First-principles data

With DFT (PBEsol), we obtain for CdBeSe₂ in Pmn2₁, no. 31 a mean electron mass of 0.15 electron masses.